Within PET-OMat-S (machine-learned potential), CdZn2S2Se (F222) is found to have an atomic volume of 23 Å^3/atom.
Within PBE, VMoO2 (P-3m1) (remark: doubtful) is found to have an atomic volume of 10 Å^3/atom.